When Zr10Ge7 [P-31m] is calculated with DFT (r2SCAN), the nearest neighbours (Zr–Ge) is 2.62 Å and the nearest neighbours (Zr–Zr) is 2.86 Å.